Computed values

## orthorhombic CdSrSb2O7 (Imma, orthorhombic)
hybrid DFT (HSE06) results
theoretical minimum direct band gap: 3.44 eV
crystal density: 6.50 g cm⁻³
ΔE vs. competing phases: -19 meV/atom

## trigonal InBi3Te6 (P3m1, trigonal), spin polarisation off
r²SCAN+rVV10 results
crystal density: 7.03 g cm⁻³
atomization energy per atom: 2.82 eV per atom

## rhombohedral NbAuS2 (R-3m, rhombohedral), spin polarisation off
r²SCAN+rVV10 results
theoretical VBM–CBM gap: 0.00 eV

## rhombohedral V2Cu3O8 (R-3m, rhombohedral)
r²SCAN+U results
modulus of rigidity: 46 GPa
modulus of elasticity: 124 GPa

## TlYbZnCl7 (P-1)
DFT (r2SCAN) results
volume per atom: 28.8 Å³/atom

## tetragonal Be4CuO5 (P-4m2, tetragonal)
r²SCAN+U results
modulus of rigidity: 83 GPa
modulus of elasticity: 220 GPa

## monoclinic HfMn2Se4 (P2/c, monoclinic)
r²SCAN+rVV10 results
magnetic moment per atom: 0.00 μB per atom

## monoclinic AsF6B (P21, monoclinic)
r²SCAN+rVV10 results
magnetic moment per atom: 0.00 μB per atom

## rhombohedral InFeO3 (R3m, rhombohedral)
r²SCAN+U results
largest atomic magnetic moment: 3.83 Bohr magnetons
saturation magnetization: 0.00 T
energy of the lowest non-ferromagnetic order relative to the ferromagnetic state: -198 meV per magnetic atom

## YSe2S (Cmcm)
rev-vdW-DF2 results
ΔH_f: -1.38 eV per atom

## CrZn3P4 (P-1)
r²SCAN+rVV10 results
crystal density: 4.60 g cm⁻³
ΔE vs. competing phases: 250 meV/atom
atomization energy per atom: 2.98 eV per atom
Fermi-level density of states: 0.02 per eV per atom

## tetragonal V7NbO8 (I-42m, tetragonal)
hybrid DFT (HSE06) results
magnetic moment per atom: 0.00 μB per atom